Compound, Symmetry, Functional, net magnetic moment μ [μB per atom]
Al₃Ni₄Si, #146, GGA-PBE, 0.00
CdAs₂P₂, #14, r²SCAN, 0.00